DFT results

Calculations on As on Si's site next to Zn on Si's site in diamond cubic Si (Fd-3m) (charge 0, spin 1/2, about Cs symmetry, nucleus: Si with 3 Si at 2.33 to 2.36 Å and 1 Zn at 2.41 Å, with the most spin, mean of 2 alike) with r²SCAN on HSE06 geometries (remark: the isotropic part lacks core polarization) yield a ²⁹Si Fermi contact term of -63.1 MHz and a ²⁹Si dipolar hyperfine coupling T (A∥ = a_iso + 2T) of -19.1 MHz.
Calculations on O(C)-V(Si) in 4H-SiC (P63mc) (4H polytype, charge 0, spin 1, on the hexagonal site of C and the quasi-cubic site of Si, about Cs symmetry, nucleus: Si with 4 C at 1.84 to 1.90 Å, 1.84 Å from the atom with the most spin, mean of 2 alike) with r²SCAN on HSE06 geometries (remark: the isotropic part lacks core polarization) yield a ²⁹Si Fermi contact term of 11.5 MHz and a ²⁹Si dipolar hyperfine coupling T (A∥ = a_iso + 2T) of -0.79 MHz.